[BEEF-vdW] SrCaIrPtSn4 (Amm2): formation energy = -0.61 eV/atom
[PBEsol] lead manganese oxide PbMn2O6 (P-31m) (remark: not the ground state): magnetic moment = 0.63 μB/atom
[r2SCAN+SOC] Ti3Ta4SiC4 (P3m1), Mo incorporated on the Ta sublattice (Mo_Ta) (site 1 of 4), 1 of 16 replaced (remark: doubtful: it includes the strain energy of another functional's geometry): substitution energy = 0.38 eV
[HSE06] HgZnSSe (P222_1), (110) facet, 8.1-Å-thick slab: surface energy = 0.22 J/m2
[r2SCAN] magnesium vanadium oxide MgV4O8 (Pm): lattice constant a = 5.061 Å, lattice constant b = 2.908 Å, lattice constant c = 9.163 Å
[HSE06] Au3Ag2In intermetallic (Pmmn), neutral antisite In on the Ag sublattice (In_Ag), supercell size: 24 atoms: density of states within about 0.4 eV of the Fermi level = 0.247 states/eV per atom
[PBEsol+DMFT] iron silicide Fe8Si (I4/mmm), (110) facet, 10.3-Å-thick slab: largest lasting moment of a d shell in the paramagnet = 2.123 μB, largest instantaneous moment of a d shell = 2.526 μB
[r2SCAN] Sc5Al3N8 (P2/m), neutral Al-on-Sc antisite (site 3 of 4), 32-atom cell: calculated widest gap near the Fermi level = 0.957 eV, calculated gap between filled and empty levels = 0.957 eV
[PET-OMAD-S (machine-learned potential)] La4PdSn3 intermetallic (Pmm2), neutral antisite Sn on the La sublattice (Sn_La) (next to 2 La, 2 Pd and 5 Sn), 32-atom supercell, referenced to the pure elements: formation energy = 1.39 eV
[HSE06] indium aluminum antimonide In2AlSb3 (Cm), (010) facet, 8.6-Å-thick slab: density of states within about 0.2 eV of the Fermi level = 0.349 states/eV per atom
[r2SCAN] Bi5S8 (F-43m), neutral S vacancy (4-fold site), 26-atom cell: mean outward shift of the defect site's first shell of neighbours = -0.062 Å, largest shift of a host atom = 0.295 Å
[PET-OMat-S (machine-learned potential)] Ti3TaCoAl5 (P4mm), (110) surface, 4.0 Å film: surface energy = 1.67 J/m2
[mBEEF] thallium indium iodide Tl4InI5 (Immm), (010) facet, 13.7-Å-thick slab: electron affinity = 2.69 eV
[r2SCAN+D3(BJ)] calcium tungsten nitride Ca2W2N5 (C2/m), (001) facet, 22.8-Å-thick slab: work function = 2.80 eV
[r2SCAN+rVV10] MnIr2Al3 (P4/mmm), (101) surface, 11.2 Å film: work function = 4.45 eV
[HSE06] Ca3Zn intermetallic (Cmcm), neutral B interstitial (B_i), Ca-rich limit, 24-atom supercell (remark: doubtful: it includes the strain energy of another functional's geometry): formation energy = 1.15 eV